Crystal & Case & Theory & Remark & ¹⁷O quadrupolar coupling constant C_Q [MHz] \\
\hline
reduced-density amorphous InGaZnO$_{4}$ (ρ = 5.53 g cm⁻³) & O atom (bonded to 1 Ga and 2 Zn; 2.63 Å from the defect) at interstitial H (charge -1; as H on metal; nearest metals In at 1.9 Å, In at 2.0 Å, Zn at 2.2 Å, Ga at 3.2 Å and Zn at 3.3 Å) & HSE06 on r2SCAN geometries & such values missed their lab check; a learned potential made the glass; usually not the lowest form at this charge & 4.86 \\